Task: estimate the r²SCAN result for an O atom (neighbours Zn at 1.95 Å (which has 4 O), Zn at 1.97 Å (4 O), In at 2.21 Å (4 O), In at 2.49 Å (5 O); 3.15 Å from the defect) at an O vacancy (charge +1; the missing O was bonded to 1 In and 2 Zn; nearest metals Zn at 1.7 Å, In at 1.9 Å, Zn at 2.3 Å, In at 3.3 Å and Zn at 3.3 Å) in a-InGaZnO4 cooled at a rate of 270 × 10¹² K/s (remark: a learned potential made the glass; it may ionize in a larger cell; this form is never the stable one in HSE06).
Answer: N_s↑ − N_s↓ in the atom's PAW sphere 0.009 electrons and p-electron spin moment of the atom within its PAW sphere 0.079 electrons